Computed values

SrGeSe2 (Pmc21), (110) surface by HSE06, as a correction to r²SCAN+rVV10 (remark: about 0.4 eV more on a face of like energy) → ionisation energy by HSE06 at the most stable face 4.45 eV, electron affinity by HSE06 3.34 eV
ZnAl2GeN4(010) slab (Pmn2_1, orthorhombic) by HSE06, as a correction to r²SCAN (remark: about 0.6 eV less on a face of like energy) → ionisation energy by HSE06 at the most stable face 6.88 eV, electron affinity by HSE06 2.43 eV
wurtzite-kesterite CZTS(010) slab by HSE06, as a correction to r²SCAN+rVV10 → ionisation energy by HSE06 at the most stable face 5.76 eV, electron affinity by HSE06 4.39 eV [experiment: Cu2ZnSnS4 (I-4): ionisation energy = 5.28 eV (single crystal, XPS)]
rock-salt SrO (Fm-3m), (100) surface by HSE06, as a correction to r²SCAN+rVV10 → ionisation energy by HSE06 at the most stable face 4.54 eV, electron affinity by HSE06 -0.25 eV [experiment: SrO (Fm-3m): electron affinity = 1 eV]
Ge(TeO3)2(011) slab (P2_1/c, monoclinic) by HSE06, as a correction to r²SCAN+rVV10 → ionisation energy by HSE06 at the most stable face 7.36 eV, electron affinity by HSE06 2.08 eV
MgHg2Cd2Te5(001) slab (I-4m2, tetragonal) by HSE06, as a correction to r²SCAN+rVV10 → ionisation energy by HSE06 at the most stable face 5.25 eV, electron affinity by HSE06 4.09 eV
wurtzite-derived beryllium silicon nitride(010) slab by HSE06, as a correction to r²SCAN+rVV10 → ionisation energy by HSE06 at the most stable face 7.57 eV, electron affinity by HSE06 1.08 eV
Cu4In3AlSe8 (P1), (001) surface by HSE06, as a correction to r²SCAN+rVV10 → ionisation energy by HSE06 at the most stable face 5.71 eV, electron affinity by HSE06 4.60 eV
YBiSe3 (Pnma), (001) surface by HSE06, as a correction to r²SCAN+rVV10 → ionisation energy by HSE06 at the most stable face 5.95 eV, electron affinity by HSE06 4.31 eV
CuGa2AsSe2 (I-4m2), (001) surface by HSE06, as a correction to r²SCAN+rVV10 → ionisation energy by HSE06 at the most stable face 5.13 eV, electron affinity by HSE06 4.09 eV
Li2CdGeS4 (Pmn21), (010) surface by HSE06, as a correction to r²SCAN+rVV10 → ionisation energy by HSE06 at the most stable face 6.68 eV, electron affinity by HSE06 3.05 eV
wurtzite zinc sulfide(10-10) slab by HSE06, as a correction to r²SCAN+rVV10 → ionisation energy by HSE06 at the most stable face 6.79 eV, electron affinity by HSE06 3.30 eV [experiment: ZnS (phase not stated): ionisation energy = 7.6 eV, electron affinity = 3.8 eV]